compound; case; theory; remark; net areal density of Ir atoms added per cycle at 100 °C [atoms/nm²]; net areal density of Ir atoms added per cycle at 200 °C [atoms/nm²]
thermal ALD of Ir on Ir(211) from IrCp(CO)2, then O3, then H2; doses: 10 Pa for 2 s then 100 Pa for 10 s then 100 Pa for 10 s, with 5 s purges; a mean-field microkinetic model on r2SCAN+rVV10//rev-vdW-DF2 (worse than guessing on published processes); "this model missed its lab check; every site acts as a step edge in the model; the precursor already loosens a ligand as it lands; the model has no sink for the precursor's carbon, so any that stays limits growth; no growth of Ir; that may be false, as this functional puts deposition too far uphill; a gap in growth may be false, as a full layer can jam in the model"; 0.012; 0.00